First-principles data

[rev-vdW-DF2] ordered W0.5Mo0.5Se0.5Te1.5 [P3m1, trigonal], -3% biaxial strain in the (0001) plane: lattice strain perpendicular to the (0001) planes = 1.532 %